According to r2SCAN+U shifted to the HSE06 gap, rhombohedral AgMn2PaO6 in R3 has a theoretical absorption onset energy minus bandgap of 0.31 eV, a direct absorption onset at α = 10 μm⁻¹ of 1.92 eV, a direct absorption coefficient at 589 nm of 29 per μm and a maximum theoretical PV efficiency for a 0.5-micrometer-thick absorber (direct absorption only) of 20.0 %.